DFT results

At the GGA-PBEsol level, RbMg<sub>2</sub>AsSe (I-4m2, No. 119) shows a length of lattice vector a of 4.667 Å, a c lattice constant of 14.59 Å, a crystallographic density D<sub>x</sub> of 3.008 g/cm^3, an average nearest-neighbor distance ⟨d<sub>NN</sub>⟩ of 2.671 Å, a minimum first-shell distance around Rb of 3.300 Å and a distance from Rb to its farthest first-shell neighbor of 3.300 Å. At the r²SCAN level, NbW<sub>2</sub>Mo (Pm, No. 6) (+0.75% uniaxial strain along [100]) shows a length of lattice vector a of 2.784 Å, a b of 4.500 Å, a c lattice constant of 5.298 Å, a crystallographic density D<sub>x</sub> of 14.14 g/cm^3, an average nearest-neighbor distance ⟨d<sub>NN</sub>⟩ of 2.753 Å and a minimum first-shell distance around Mo of 2.752 Å. According to GGA-PBEsol, NbWMo<sub>2</sub>Ge<sub>8</sub> (Pmmm, No. 47) (+1% uniaxial strain along [100]) has a length of lattice vector a of 3.344 Å, a b of 6.608 Å, a c lattice constant of 8.247 Å, a crystallographic density D<sub>x</sub> of 9.564 g/cm^3, an average nearest-neighbor distance ⟨d<sub>NN</sub>⟩ of 2.688 Å and a minimum first-shell distance around Mo of 2.695 Å. At the GGA-PBE level, PtNi2Cu4 (R3m) (-1% uniaxial strain along [0001]) shows a length of lattice vector a of 2.622 Å, a c lattice constant of 43.42 Å, a crystallographic density D<sub>x</sub> of 10.92 g/cm^3, an average nearest-neighbor distance ⟨d<sub>NN</sub>⟩ of 2.522 Å, a minimum first-shell distance around Cu of 2.496 Å and a distance from Cu to its farthest first-shell neighbor of 2.702 Å. At the GGA-PBE level, ZnV2O6 (C2) (remark: doubtful: this method may have relaxed the cell to another structure than the given one) shows a length of lattice vector a of 10.23 Å, a b of 3.656 Å, a c lattice constant of 6.885 Å, a crystallographic density D<sub>x</sub> of 3.396 g/cm^3, an average nearest-neighbor distance ⟨d<sub>NN</sub>⟩ of 1.749 Å and a conventional-cell β of 92.32 °. At the GGA-PBEsol level, CoRh<sub>4</sub>Al<sub>5</sub> (P4/m, No. 83) (at 20 GPa) shows a length of lattice vector a of 6.405 Å, a c lattice constant of 2.874 Å, a crystallographic density D<sub>x</sub> of 8.526 g/cm^3, an average nearest-neighbor distance ⟨d<sub>NN</sub>⟩ of 2.454 Å, a minimum first-shell distance around Co of 2.422 Å and a distance from Co to its farthest first-shell neighbor of 2.422 Å. In the lab, unstrained C (phase not stated) shows a density of 3.5 g/cm³ (293 K, higher of two allotrope values). At the rev-vdW-DF2 level, C (carbon) (R-3m, No. 166) (-1% biaxial strain in the (0001) plane) shows a length of lattice vector a of 2.441 Å, a c lattice constant of 20.49 Å, a crystallographic density D<sub>x</sub> of 2.264 g/cm^3, an average nearest-neighbor distance ⟨d<sub>NN</sub>⟩ of 1.409 Å, a minimum first-shell distance around C of 1.409 Å and a distance from C to its farthest first-shell neighbor of 1.409 Å. In experiments on La2PdO4 (I4/mmm) at ambient pressure, a = 4.055, c = 12.62 Å (powder) and the density is 7.177 g/cm³ (powder, X-ray). According to GGA-PBE, T′-La2PdO4 (I4/mmm) (at 2 GPa) has a length of lattice vector a of 4.083 Å, a c lattice constant of 12.54 Å, a crystallographic density D<sub>x</sub> of 7.120 g/cm^3 and an average nearest-neighbor distance ⟨d<sub>NN</sub>⟩ of 2.240 Å. According to PBE+U, Rb<sub>2</sub>Ag<sub>4</sub>Co<sub>2</sub>O<sub>5</sub> (P2<sub>1</sub>/c, No. 14) has a length of lattice vector a of 7.838 Å, a b of 6.780 Å, a c lattice constant of 12.59 Å and a conventional-cell β of 121.1 °. At the rev-vdW-DF2 level, InPbTe (R-3m, No. 166) shows a length of lattice vector a of 4.540 Å, a c lattice constant of 38.64 Å, a crystallographic density D<sub>x</sub> of 6.494 g/cm^3, an average nearest-neighbor distance ⟨d<sub>NN</sub>⟩ of 2.925 Å, a minimum first-shell distance around Te of 2.926 Å and a distance from Te to its farthest first-shell neighbor of 2.926 Å. According to LDA, CoNiSnSi (P4mm) (-0.5% biaxial strain in the (001) plane) has a length of lattice vector a of 3.190 Å, a c lattice constant of 5.176 Å, a crystallographic density D<sub>x</sub> of 8.337 g/cm^3, an average nearest-neighbor distance ⟨d<sub>NN</sub>⟩ of 2.328 Å, a minimum first-shell distance around Sn of 2.510 Å and a distance from Sn to its farthest first-shell neighbor of 3.190 Å. At the GGA-PBEsol level, ordered Ge<sub>0.5</sub>Si<sub>0.5</sub>O<sub>2</sub> (C2, No. 5) (-1% uniaxial strain along [001]) shows a length of lattice vector a of 8.950 Å, a b of 5.059 Å, a c lattice constant of 8.340 Å, a crystallographic density D<sub>x</sub> of 2.898 g/cm^3, an average nearest-neighbor distance ⟨d<sub>NN</sub>⟩ of 1.674 Å and a minimum first-shell distance around Si of 1.618 Å. According to GGA-PBE, Bi<sub>2</sub>RuFeO<sub>6</sub> (R3, No. 146) (-4.5% biaxial strain in the (0001) plane) has a length of lattice vector a of 5.410 Å, a c lattice constant of 14.86 Å, a crystallographic density D<sub>x</sub> of 8.874 g/cm^3, an average nearest-neighbor distance ⟨d<sub>NN</sub>⟩ of 2.060 Å, a minimum first-shell distance around Fe of 1.953 Å and a distance from Fe to its farthest first-shell neighbor of 2.161 Å. In experiments on unstrained TiSi (FeB type, Pnma), the density is 4.34 g/cm³. According to GGA-PBEsol, TiSi (titanium monosilicide) (Cmmm, No. 65) (-3% uniaxial strain along [001]) has a length of lattice vector a of 3.670 Å, a b of 4.148 Å, a c lattice constant of 3.673 Å, a crystallographic density D<sub>x</sub> of 4.512 g/cm^3, an average nearest-neighbor distance ⟨d<sub>NN</sub>⟩ of 2.596 Å and a minimum first-shell distance around Ti of 2.596 Å. At the r²SCAN level, ordered CuIn<sub>0.5</sub>Ga<sub>0.5</sub>O<sub>2</sub> (C2/m, No. 12) shows a length of lattice vector a of 11.62 Å, a b of 3.127 Å, a c lattice constant of 5.465 Å, a crystallographic density D<sub>x</sub> of 6.355 g/cm^3, an average nearest-neighbor distance ⟨d<sub>NN</sub>⟩ of 1.896 Å and a conventional-cell β of 98.51 °. As measured, LaFeO3 (orthorhombic, Pnma) at ambient pressure has a density of 6.63 g/cm³. According to GGA-PBEsol, LaFeO<sub>3</sub> (lanthanum orthoferrite) (R-3c, No. 167) (at 12 GPa) has a length of lattice vector a of 5.328 Å, a c lattice constant of 12.86 Å, a crystallographic density D<sub>x</sub> of 7.650 g/cm^3, an average nearest-neighbor distance ⟨d<sub>NN</sub>⟩ of 1.999 Å, a minimum first-shell distance around O of 1.887 Å and a distance from O to its farthest first-shell neighbor of 1.887 Å. At the GGA-PBEsol level, Co3Pt2Ni3 (P-4m2) shows a length of lattice vector a of 3.611 Å, a c lattice constant of 7.166 Å, a crystallographic density D<sub>x</sub> of 13.20 g/cm^3, an average nearest-neighbor distance ⟨d<sub>NN</sub>⟩ of 2.539 Å, a minimum first-shell distance around Co of 2.534 Å and a distance from Co to its farthest first-shell neighbor of 2.554 Å. Experimentally, unstrained CdSe (P63mc) has a = 6.05 Å and a density of 5.74 g/cm³ (300 K). At the GGA-PBEsol level, hexagonal cadmium selenide (+0.8% biaxial strain in the (0001) plane) shows a length of lattice vector a of 4.343 Å, a c lattice constant of 6.979 Å, a crystallographic density D<sub>x</sub> of 5.577 g/cm^3, an average nearest-neighbor distance ⟨d<sub>NN</sub>⟩ of 2.645 Å, a minimum first-shell distance around Se of 2.645 Å and a distance from Se to its farthest first-shell neighbor of 2.646 Å. According to GGA-PBEsol, ordered AlSb<sub>0.25</sub>P<sub>0.25</sub>As<sub>0.5</sub> (Pm, No. 6) (-2% biaxial strain in the (001) plane) has a length of lattice vector a of 6.899 Å, a b of 3.982 Å, a c lattice constant of 7.104 Å, a crystallographic density D<sub>x</sub> of 3.692 g/cm^3, an average nearest-neighbor distance ⟨d<sub>NN</sub>⟩ of 2.429 Å and a minimum first-shell distance around Sb of 2.562 Å. When NiAs2 (oP6, Pnnm) is measured, a = 4.79 Å (on the paper's own axes). When unstrained NiAs2 (rammelsbergite, Pnnm) is measured, the density is 7.1 g/cm³. At the r²SCAN level, rammelsbergite (NiAs2) (Pnnm) (+0.8% biaxial strain in the (001) plane) shows a length of lattice vector a of 4.786 Å, a b of 5.815 Å, a c lattice constant of 3.531 Å, a crystallographic density D<sub>x</sub> of 7.046 g/cm^3, an average nearest-neighbor distance ⟨d<sub>NN</sub>⟩ of 2.361 Å and a minimum first-shell distance around As of 2.361 Å. At the GGA-PBEsol level, NiCu3Al3 (Cm) shows a length of lattice vector a of 8.742 Å, a b of 3.099 Å, a c lattice constant of 6.408 Å, a crystallographic density D<sub>x</sub> of 6.333 g/cm^3, an average nearest-neighbor distance ⟨d<sub>NN</sub>⟩ of 2.480 Å and a conventional-cell β of 94.03 °. According to PBE+U, Ba<sub>2</sub>LaFe<sub>3</sub>O<sub>7</sub> (Fmmm, No. 69) has a length of lattice vector a of 7.820 Å, a b of 8.293 Å and a c lattice constant of 23.87 Å. Measurements on HgO (montroydite, Pnma) find a density of 11.1 g/cm³. At the GGA-PBE level, HgO (mercury(II) oxide) (F-43m, No. 216) shows a length of lattice vector a of 5.309 Å, a crystallographic density D<sub>x</sub> of 9.614 g/cm^3, an average nearest-neighbor distance ⟨d<sub>NN</sub>⟩ of 2.299 Å and a minimum nearest-neighbour distance for Hg of 2.299 Å. According to GGA-PBEsol, MgZnGe2O6 (R3) (+3% biaxial strain in the (0001) plane) has a length of lattice vector a of 5.119 Å, a c lattice constant of 13.57 Å, a crystallographic density D<sub>x</sub> of 5.354 g/cm^3, an average nearest-neighbor distance ⟨d<sub>NN</sub>⟩ of 1.935 Å, a minimum first-shell distance around Zn of 2.015 Å and a distance from Zn to its farthest first-shell neighbor of 2.015 Å.